{"formula": "hydroxylated α-cristobalite SiO2(101) (single silanols, 4.9 OH/nm²)", "case": "N atom (in C8H23N4Ta; bonded to 2 C and Ta; accepting an H bond from O; one of 3 alike) of the adsorbed product of the step O-Ta(NMe2)4* + H → O-Ta(NMe2)3(NMeCH2)* + H2 (earlier: Ta(NMe2)5 binds at O-H and loses NMe2 as HNMe2), coverage 0.61 per nm²", "xc": "r2SCAN ΔSCF on r2SCAN+rVV10 geometries", "remark": "its lab check passed, but had no case like this; the product may have lower forms", "N 1s BE (vs. E_vac of the adsorbate-free surface, one-point calibration to experiment) [eV]": 403.52}
{"formula": "amorphous Si3N4 surface with F and NH densities of 4.3 and 4.3 nm⁻², respectively", "case": "surface N atom (bonded to H and Si, and to C of the adsorbate; 0.2 Å below the adsorbate-free surface's top heavy atom) beside reacted CO (inserted into a surface Si-N bond), coverage 0.86 per nm²", "xc": "r2SCAN ΔSCF on r2SCAN+rVV10 geometries", "remark": "its lab check passed, but had no case like this; one small patch, and a learned potential made the glass; the surface is metastable, as it has a lower form; other products may be lower", "N 1s BE (vs. E_vac of the adsorbate-free surface, one-point calibration to experiment) [eV]": 403.92, "N 1s BE shift from the substrate signal [eV]": 1.10, "N 1s BE shift from the substrate line (initial-state part only) [eV]": 0.62, "final-state relaxation term in BE(N 1s) − BE(substrate N 1s) [eV]": 0.48}
{"formula": "TiN(111), with a full layer of NH in the places of the next N", "case": "surface N atom (bonded to H and 3 Ti, and to Al of the adsorbate; donating an H bond to N; 0.2 Å above the adsorbate-free surface's top heavy atom) beside intact adsorbed AlMe2(OiPr), coverage 1.08 per nm²", "xc": "RPBE ΔSCF on r2SCAN+rVV10 geometries", "remark": "its lab check passed, but had no case like this; an idealized termination", "N 1s core-level binding energy relative to EF (calibrated against one experimental peak) [eV]": 396.96, "N 1s BE shift from the substrate signal [eV]": -0.25}
{"formula": "aminated monoclinic HfO2(001), with 3.8 bridging NH2 and 3.8 bridging OH per nm²", "case": "N atom (in F2N; bonded to 2 F, and to N of the surface) of reacted NF3 (split into F2N (on N) and F (on Hf)), coverage 0.95 per nm²", "xc": "r2SCAN ΔSCF on r2SCAN+rVV10 geometries", "remark": "its lab check passed, but had no case like this; the surface is metastable, as it has a lower form; other products may be lower; less sure, as electrons probably drifted into a level that the hole pulls down", "N 1s BE (vs. E_vac of the adsorbate-free surface, one-point calibration to experiment) [eV]": 409.94}